Calculated properties

formula & functional & remark & result \\
\hline
film of rutile RuO$_2$(101) on cubic SrMg(110), fit 2 & r²SCAN+rVV10 & - & work of separation 3.27 J/m²; shortest distance across 1.93 Å; contact potential 2.35 eV \\
film of orthorhombic ZnGeN$_2$(010) on orthorhombic InGaN$_2$(010) [wurtzite (10-10)] & r²SCAN+rVV10 & - & work of separation 2.09 J/m²; shortest distance across 1.90 Å; interface dipole 0.398 eV \\
P42/mnm MgF2(110) on P-3m1 HfS2(0001), fit 2 & r²SCAN+rVV10 & - & work of separation 0.235 J/m²; shortest distance across 2.94 Å; interface dipole 0.0668 eV \\
film of tetragonal Sn(110) on cubic ZnS(110) & r²SCAN+rVV10 & this method failed a lab check: work of separation & work of separation 0.629 J/m² \\
Fm-3m LaN(100) on R-3m RbLaO2(10-14) & r²SCAN+rVV10 & - & work of separation 1.33 J/m²; shortest distance across 2.49 Å; interface dipole 1.23 eV \\
film of rock-salt LiF(100) on tetragonal LaCuOSe(100), fit 2 & r²SCAN+rVV10 & - & work of separation 0.480 J/m²; shortest distance across 2.24 Å; interface dipole -0.216 eV \\
film of cubic CuBr(110) on tetragonal AlInP$_2$(112) [zincblende (110)], fit 2 & r²SCAN+rVV10 & - & work of separation 1.15 J/m²; shortest distance across 2.17 Å; interface dipole -0.157 eV \\
film of hexagonal ZnO(11$\bar{2}$0) on chalcopyrite AgGaTe$_2$(101) & r²SCAN+rVV10 & - & work of separation 0.723 J/m²; shortest distance across 1.87 Å; interface dipole -0.309 eV \\